Compound	Method	Shear modulus G [GPa]	Young's modulus of elasticity [GPa]	Transverse contraction ratio	Theoretical density [g cm⁻³]	Bulk modulus B [GPa]	Universal elastic anisotropy index	experiment
LiNbO3-type MnSnO₃	r²SCAN+U	81.4	212	0.30	6.23	178	0.05	MnSnO3 (perovskite structure, Pnma): bulk modulus = 196 GPa (powder, isothermal, zero-pressure value from 7-20 GPa data, derivative assumed 4, static compression)